* Pd₂Co₂Zr₇ [#44]: r²SCAN 400–700 nm absorption cross section per volume of a sphere in water in the small-particle limit 14 μm²/μm³, 700–1350 nm absorption cross section per volume of a sphere in water in the small-particle limit 4.5 μm²/μm³
* V₆ScGe₆ [#191]: r²SCAN 400–700 nm absorption cross section per volume of a sphere in water in the small-particle limit 13 μm²/μm³, 700–1350 nm absorption cross section per volume of a sphere in water in the small-particle limit 4.9 μm²/μm³
* Zn₂Ir₄TiGe [#123]: r²SCAN 400–700 nm absorption cross section per volume of a sphere in water in the small-particle limit 8.1 μm²/μm³, 700–1350 nm absorption cross section per volume of a sphere in water in the small-particle limit 5.2 μm²/μm³
* Sc2RhIr [P4/mmm]: r²SCAN 400–700 nm absorption cross section per volume of a sphere in water in the small-particle limit 24 μm²/μm³, 700–1350 nm absorption cross section per volume of a sphere in water in the small-particle limit 4.2 μm²/μm³